DFT results

- 4H-ZnS, at 5 GPa: DD-RSH-CAM theoretical energy band gap 4.22 eV; vs measured: ZnS (4H, P63mc) at ambient pressure: band gap = 3.85 eV
- Fr2RbH3 (space group #139): DFT (PBEsol) atomic volume 30.2 Å^3/atom